* CaSrZr2O6 (No. 38): rigid-ion Morse (force field) min. optical phonon freq. at Γ (imag. as negative) -69.87 cm-1
* InTe, sheet: MACE-MPA-0 (machine-learned potential) min. optical phonon freq. at Γ (imag. as negative) 32.32 cm-1
* D022 TaAl3 (I4/mmm): PBEsol min. optical phonon freq. at Γ (imag. as negative) 162.8 cm-1
* Sc2MnO3S (No. 187): PET-OMat-S (machine-learned potential) (remark: doubtful: it relaxed to a cell whose proportions differ from the given one's by over 8%) min. optical phonon freq. at Γ (imag. as negative) 11.95 cm-1
* Ga4Sb3P (No. 215): r2SCAN min. optical phonon freq. at Γ (imag. as negative) 63.46 cm-1
* Pd2GeSi (No. 123): MACE-MPA-0 (machine-learned potential) (remark: doubtful: it relaxed to a cell whose proportions differ from the given one's by over 8%) min. optical phonon freq. at Γ (imag. as negative) -35.89 cm-1
* rh-diindium trioxide: PBE min. optical phonon freq. at Γ (imag. as negative) 117.1 cm-1
* SrCdPb2S6 (No. 121): SevenNet-l3i5 (machine-learned potential) min. optical phonon freq. at Γ (imag. as negative) -148.7 cm-1